Computed values

[DFT (r2SCAN)] trigonal MgHfAs2 (space group P3m1, No. 156): K0 = 75 GPa
[DFT (r2SCAN)] FePd8 (space group Immm): K0 = 185 GPa
[r2SCAN+U] rhombohedral CrRhO3 (space group R-3, No. 148): K0 = 240 GPa
[DFT (r2SCAN)] orthorhombic Pt11Ge6 (space group C222, No. 21): K0 = 174 GPa
[r2SCAN+rVV10] tetragonal AuIn3P2Te2 (space group P-4m2, No. 115): K0 = 57 GPa
[DFT (r2SCAN)] hexagonal Ru2B (space group P63/mmc, No. 194): K0 = 319 GPa
[r2SCAN+U] Ba2Sr2Ni8V7MoO32 (space group P1): K0 = 99 GPa
[r2SCAN+U] rhombohedral NiGe(BO3)2 (space group R-3, No. 148): K0 = 193 GPa
[DFT (r2SCAN)] trigonal Ti11Ta7Sn9C12 (space group P31m, No. 157): K0 = 157 GPa
[DFT (r2SCAN)] GdCuGe24Si32P5H (space group P1): K0 = 80 GPa
[DFT (r2SCAN)] orthorhombic Ni4GeP (space group Pnma, No. 62): K0 = 194 GPa
[DFT (r2SCAN)] ZrGeSi (space group Cmcm): K0 = 124 GPa
[DFT (r2SCAN)] trigonal BiCdSbO6 (space group P312, No. 149): K0 = 117 GPa
[r2SCAN+rVV10] triclinic GdBi15Te15Se16S (space group P1, No. 1): K0 = 31 GPa
[DFT (r2SCAN)] orthorhombic BaCu3Al2 (space group Cmcm, No. 63): K0 = 69 GPa
[DFT (PBEsol)] tetragonal ZrPt5Al (space group P4/mmm, No. 123): K0 = 217 GPa